Simulation summary

With r²SCAN-D4/SMD//B3LYP-D4, we obtain for H₃O⁺-assisted hydrolytic Si–C bond rupture in aqueous medium (Si(OH)₃-CH₂SiH₃ cluster for SiC or SiCO) (3 additional explicit H₂O, etchant at 1 mol L⁻¹, alternative pathway (direct, no adduct) rather than the lowest found) (remark: this method missed its lab check; probably too high, as the hydronium must stay beside the bond) an effective activation Gibbs energy at 25 °C (maximum rise above the lowest preceding minimum, reactants included) of 146.1 kJ mol⁻¹.
With r2SCAN, we obtain for an O atom (bonded to 1 In and 2 Zn; to 1 In, 1 Ga and 1 Zn without the defect; 2.44 Å from the defect) at an O vacancy holding one H (charge -1; as H on metal; the missing O was bonded to 2 Ga and 1 Zn; nearest metals Ga at 1.6 Å, Zn at 2.0 Å, In at 3.0 Å, Zn at 3.2 Å and Zn at 3.4 Å) in amorphous In-Ga-Zn oxide (In:Ga:Zn = 1:1:2) (remark: such values missed their lab check; a learned potential made the glass; it may ionize in a larger cell; metals trap two of the electrons, and in HSE06 such forms are almost never as stable as charge +1; includes a lasting rearrangement of the glass) a C_Q (e²qQ/h) of ¹⁷O of 5.76 MHz and an EFG asymmetry parameter η of 0.64.